Computed values

monoclinic CoGa12Ni23Sb12 (C2/m) by r2SCAN+rVV10 -> mean atomic volume 15 Å³ per atom
PtAs2 (Pa-3) by r2SCAN -> shear elastic modulus 99.3 GPa, E-modulus 245 GPa
orthorhombic Se2Sn (Pnma) by r2SCAN -> total magnetic moment per atom 0.0 μ_B/atom
hexagonal B4HoSc (P6/mmm) by r2SCAN -> crystal density 6.41 g/cm^3, energy relative to competing phases 11 meV atom⁻¹, density of states at the Fermi level 0.29 per eV per atom
alpha-Cs2MoO4 (Pnma) by DD-r2SCANH with spin-orbit coupling -> difference between the lowest direct and fundamental band gaps (E_dir − E_g) in DD-r2SCANH 0.00 eV
triclinic BeCa16La7O48Sb8 (P1) by r2SCANh -> mean atomic volume 14 Å³ per atom
orthorhombic In2O5Sn(0 1 3) slab (Pnma) by r2SCAN -> ionization potential (IP) 6.9 eV
monoclinic BrMg3NOSe3Y2(1 1 -3) slab (P21/m) by r2SCAN+rVV10 -> ionization potential (IP) 4.8 eV